Sr3Ag4Zn4 (space group Immm) was studied in DFT-r2SCAN, where its unscreened Drude ħω_p equals 4.75 eV, its smallest eigenvalue of the unscreened plasma frequency tensor equals 4.48 eV, its first (lowest) plasmon energy equals 4.66 eV, its extent of the optically clear region above the plasmon energy equals 0.00 eV, its −ε′/ε″ (633 nm) equals 1.4 and its absorptance averaged over the solar spectrum in the opaque limit equals 24 %.
TaV2AuN (space group P4/mmm) was studied in DFT-r2SCAN, where its unscreened Drude ħω_p equals 3.19 eV, its first (lowest) plasmon energy equals 13.70 eV, its absorptance averaged over the solar spectrum in the opaque limit equals 47 %, its T_vis of a 10 nm film equals 19 % and its interband ε_2 averaged over 800–2500 nm equals 25.
Within DFT-r2SCAN, Ho5Si3B (space group P63/mcm) is found to have an unscreened Drude ħω_p of 2.28 eV, a smallest eigenvalue of the unscreened plasma frequency tensor of 1.74 eV, a first (lowest) plasmon energy of 15.08 eV, an absorptance averaged over the solar spectrum in the opaque limit of 49 %, a T_vis of a 10 nm film of 31 % and a width of the hyperbolic frequency range of 0.00 eV.
TiPd4Pt (space group Cmmm) was studied in DFT-r2SCAN, where its unscreened Drude ħω_p equals 4.35 eV, its smallest eigenvalue of the unscreened plasma frequency tensor equals 4.01 eV, its first (lowest) plasmon energy equals 8.75 eV, its −ε′/ε″ (633 nm) equals 0.16, its absorptance averaged over the solar spectrum in the opaque limit equals 35 % and its T_vis of a 10 nm film equals 11 %.
Sc4GePTe2 (space group P2/m) was studied in DFT-r2SCAN, where its unscreened Drude ħω_p equals 3.17 eV, its smallest eigenvalue of the unscreened plasma frequency tensor equals 2.46 eV, its first (lowest) plasmon energy equals 16.77 eV, its absorptance averaged over the solar spectrum in the opaque limit equals 60 %, its T_vis of a 10 nm film equals 39 % and its width of the hyperbolic frequency range equals 0.08 eV.
YRh4Sn3 (space group R-3m) was studied in DFT-r2SCAN, where its unscreened Drude ħω_p equals 4.22 eV, its smallest eigenvalue of the unscreened plasma frequency tensor equals 3.24 eV, its first (lowest) plasmon energy equals 17.25 eV, its absorptance averaged over the solar spectrum in the opaque limit equals 46 %, its T_vis of a 10 nm film equals 30 % and its width of the hyperbolic frequency range equals 0.00 eV.
Within DFT-r2SCAN, ScZrPd (space group P4mm) is found to have an unscreened Drude ħω_p of 3.87 eV, a smallest eigenvalue of the unscreened plasma frequency tensor of 3.42 eV, a first (lowest) plasmon energy of 11.89 eV, a −ε′/ε″ (633 nm) of 0.45, an absorptance averaged over the solar spectrum in the opaque limit of 38 % and a T_vis of a 10 nm film of 31 %.
Within DFT-r2SCAN, V6RhGe (space group Pm-3) is found to have an unscreened Drude ħω_p of 2.90 eV, a first (lowest) plasmon energy of 18.33 eV, a −ε′/ε″ (633 nm) of 0.31, an absorptance averaged over the solar spectrum in the opaque limit of 33 %, a T_vis of a 10 nm film of 13 % and an interband ε_2 averaged over 800–2500 nm of 63.
Within DFT-r2SCAN, Ba2IrO4 (space group I4/mmm) is found to have an unscreened Drude ħω_p of 2.49 eV, a smallest eigenvalue of the unscreened plasma frequency tensor of 0.26 eV, a first (lowest) plasmon energy of 1.30 eV, an extent of the optically clear region above the plasmon energy of 0.79 eV, an absorptance averaged over the solar spectrum in the opaque limit of 74 % and a T_vis of a 10 nm film of 80 %.
Within DFT-r2SCAN, MgRh2B (space group Pmma) is found to have an unscreened Drude ħω_p of 5.21 eV, a smallest eigenvalue of the unscreened plasma frequency tensor of 4.49 eV, a first (lowest) plasmon energy of 16.65 eV, a −ε′/ε″ (633 nm) of 0.12, an absorptance averaged over the solar spectrum in the opaque limit of 42 % and a T_vis of a 10 nm film of 32 %.
Within DFT-r2SCAN, Sc5HfIr6 (space group Immm) is found to have an unscreened Drude ħω_p of 5.15 eV, a smallest eigenvalue of the unscreened plasma frequency tensor of 3.13 eV, a first (lowest) plasmon energy of 13.05 eV, a −ε′/ε″ (633 nm) of 0.47, an absorptance averaged over the solar spectrum in the opaque limit of 41 % and a T_vis of a 10 nm film of 41 %.
La8RuPd2C (space group P2/m) was studied in DFT-r2SCAN, where its unscreened Drude ħω_p equals 1.96 eV, its smallest eigenvalue of the unscreened plasma frequency tensor equals 1.49 eV, its first (lowest) plasmon energy equals 10.55 eV, its absorptance averaged over the solar spectrum in the opaque limit equals 45 %, its T_vis of a 10 nm film equals 29 % and its width of the hyperbolic frequency range equals 0.00 eV.
Within DFT-r2SCAN, BaSrAl2Ge2 (space group P-3m1) is found to have an unscreened Drude ħω_p of 3.52 eV, a smallest eigenvalue of the unscreened plasma frequency tensor of 2.73 eV, a first (lowest) plasmon energy of 11.80 eV, an absorptance averaged over the solar spectrum in the opaque limit of 60 %, a T_vis of a 10 nm film of 30 % and a width of the hyperbolic frequency range of 0.00 eV.
Within DFT-r2SCAN, Pd2Al5 (space group C2/c) is found to have an unscreened Drude ħω_p of 4.49 eV, a smallest eigenvalue of the unscreened plasma frequency tensor of 3.91 eV, a first (lowest) plasmon energy of 16.67 eV, an absorptance averaged over the solar spectrum in the opaque limit of 40 %, a T_vis of a 10 nm film of 17 % and a width of the hyperbolic frequency range of 0.00 eV.
Y3Ag4Si4 (space group Immm) was studied in DFT-r2SCAN, where its unscreened Drude ħω_p equals 3.41 eV, its smallest eigenvalue of the unscreened plasma frequency tensor equals 2.45 eV, its first (lowest) plasmon energy equals 13.90 eV, its absorptance averaged over the solar spectrum in the opaque limit equals 49 %, its T_vis of a 10 nm film equals 39 % and its width of the hyperbolic frequency range equals 0.00 eV.
TaNb5C6 (space group C2/m) was studied in DFT-r2SCAN, where its unscreened Drude ħω_p equals 6.95 eV, its smallest eigenvalue of the unscreened plasma frequency tensor equals 6.76 eV, its first (lowest) plasmon energy equals 18.12 eV, its −ε′/ε″ (633 nm) equals 0.34, its absorptance averaged over the solar spectrum in the opaque limit equals 36 % and its T_vis of a 10 nm film equals 43 %.
Within DFT-r2SCAN, ZnAlF6 (space group R-3) is found to have an unscreened Drude ħω_p of 0.81 eV, a smallest eigenvalue of the unscreened plasma frequency tensor of 0.73 eV, a first (lowest) plasmon energy of 1.82 eV, an extent of the optically clear region above the plasmon energy of 0.00 eV, an absorptance averaged over the solar spectrum in the opaque limit of 74 % and a T_vis of a 10 nm film of 92 %.
Within DFT-r2SCAN, YNi5Ge2 (space group Immm) is found to have an unscreened Drude ħω_p of 3.16 eV, a smallest eigenvalue of the unscreened plasma frequency tensor of 2.81 eV, a first (lowest) plasmon energy of 16.85 eV, a −ε′/ε″ (633 nm) of 0.48, an absorptance averaged over the solar spectrum in the opaque limit of 38 % and a T_vis of a 10 nm film of 29 %.
La2Ru3RhSi4 (space group P-4m2) was studied in DFT-r2SCAN, where its unscreened Drude ħω_p equals 3.85 eV, its smallest eigenvalue of the unscreened plasma frequency tensor equals 3.15 eV, its first (lowest) plasmon energy equals 15.42 eV, its absorptance averaged over the solar spectrum in the opaque limit equals 49 %, its T_vis of a 10 nm film equals 28 % and its width of the hyperbolic frequency range equals 0.00 eV.
Within DFT-r2SCAN, HfV4Mo5 (space group P4/mmm) is found to have an unscreened Drude ħω_p of 6.34 eV, a smallest eigenvalue of the unscreened plasma frequency tensor of 4.82 eV, a first (lowest) plasmon energy of 10.97 eV, a −ε′/ε″ (633 nm) of 0.10, an absorptance averaged over the solar spectrum in the opaque limit of 33 % and a T_vis of a 10 nm film of 16 %.
Within DFT-r2SCAN, Ca4PdZn3 (space group Pmm2) is found to have an unscreened Drude ħω_p of 4.03 eV, a smallest eigenvalue of the unscreened plasma frequency tensor of 3.08 eV, a first (lowest) plasmon energy of 10.52 eV, a −ε′/ε″ (633 nm) of 1.1, an absorptance averaged over the solar spectrum in the opaque limit of 29 % and a T_vis of a 10 nm film of 43 %.
Ba2AgGa3 (space group Fmmm) was studied in DFT-r2SCAN, where its unscreened Drude ħω_p equals 2.89 eV, its smallest eigenvalue of the unscreened plasma frequency tensor equals 1.58 eV, its first (lowest) plasmon energy equals 9.69 eV, its −ε′/ε″ (633 nm) equals 0.57, its absorptance averaged over the solar spectrum in the opaque limit equals 47 % and its T_vis of a 10 nm film equals 51 %.
Within DFT-r2SCAN, CaAgAu4In2 (space group R-3m) is found to have an unscreened Drude ħω_p of 6.45 eV, a smallest eigenvalue of the unscreened plasma frequency tensor of 5.45 eV, a first (lowest) plasmon energy of 10.59 eV, a −ε′/ε″ (633 nm) of 1.5, an absorptance averaged over the solar spectrum in the opaque limit of 24 % and a T_vis of a 10 nm film of 34 %.
Within DFT-r2SCAN, Hf2PdGe2 (space group C2/m) is found to have an unscreened Drude ħω_p of 2.96 eV, a smallest eigenvalue of the unscreened plasma frequency tensor of 2.51 eV, a first (lowest) plasmon energy of 17.99 eV, an absorptance averaged over the solar spectrum in the opaque limit of 47 %, a T_vis of a 10 nm film of 23 % and a width of the hyperbolic frequency range of 0.00 eV.
Within DFT-r2SCAN, ScHf2P2 (space group P4/mbm) is found to have an unscreened Drude ħω_p of 2.23 eV, a smallest eigenvalue of the unscreened plasma frequency tensor of 1.64 eV, a first (lowest) plasmon energy of 19.13 eV, an absorptance averaged over the solar spectrum in the opaque limit of 49 %, a T_vis of a 10 nm film of 26 % and a width of the hyperbolic frequency range of 0.00 eV.
AgZn7 (space group Fm-3m) was studied in DFT-r2SCAN, where its unscreened Drude ħω_p equals 9.48 eV, its first (lowest) plasmon energy equals 11.28 eV, its −ε′/ε″ (633 nm) equals 2.9, its absorptance averaged over the solar spectrum in the opaque limit equals 11 %, its T_vis of a 10 nm film equals 19 % and its interband ε_2 averaged over 800–2500 nm equals 52.
BaPt2SnBi (space group P21/m) was studied in r²SCAN+rVV10, where its unscreened Drude ħω_p equals 3.71 eV, its smallest eigenvalue of the unscreened plasma frequency tensor equals 2.27 eV, its first (lowest) plasmon energy equals 11.65 eV, its −ε′/ε″ (633 nm) equals 0.28, its absorptance averaged over the solar spectrum in the opaque limit equals 42 % and its T_vis of a 10 nm film equals 34 %.
Within DFT-r2SCAN, Mg14AlSi (space group Amm2) is found to have an unscreened Drude ħω_p of 5.14 eV, a smallest eigenvalue of the unscreened plasma frequency tensor of 4.80 eV, a first (lowest) plasmon energy of 11.74 eV, a −ε′/ε″ (633 nm) of 2.1, an absorptance averaged over the solar spectrum in the opaque limit of 13 % and a T_vis of a 10 nm film of 19 %.
Within DFT-r2SCAN, La2MgAg3In4 (space group P-4m2) is found to have an unscreened Drude ħω_p of 4.42 eV, a smallest eigenvalue of the unscreened plasma frequency tensor of 3.69 eV, a first (lowest) plasmon energy of 11.08 eV, a −ε′/ε″ (633 nm) of 0.32, an absorptance averaged over the solar spectrum in the opaque limit of 41 % and a T_vis of a 10 nm film of 34 %.
Ca2Pd6Zn9 (space group P6/mmm) was studied in DFT-r2SCAN, where its unscreened Drude ħω_p equals 4.94 eV, its smallest eigenvalue of the unscreened plasma frequency tensor equals 3.72 eV, its first (lowest) plasmon energy equals 7.05 eV, its −ε′/ε″ (633 nm) equals 0.88, its absorptance averaged over the solar spectrum in the opaque limit equals 34 % and its T_vis of a 10 nm film equals 35 %.
Within DFT-r2SCAN, La4Ru2Zn (space group R-3m) is found to have an unscreened Drude ħω_p of 2.68 eV, a smallest eigenvalue of the unscreened plasma frequency tensor of 2.52 eV, a first (lowest) plasmon energy of 10.25 eV, an absorptance averaged over the solar spectrum in the opaque limit of 44 %, a T_vis of a 10 nm film of 24 % and a width of the hyperbolic frequency range of 0.00 eV.
Y2Ag5 (space group Ibam) was studied in DFT-r2SCAN, where its unscreened Drude ħω_p equals 3.54 eV, its smallest eigenvalue of the unscreened plasma frequency tensor equals 3.26 eV, its first (lowest) plasmon energy equals 9.70 eV, its −ε′/ε″ (633 nm) equals 0.67, its absorptance averaged over the solar spectrum in the opaque limit equals 35 % and its T_vis of a 10 nm film equals 38 %.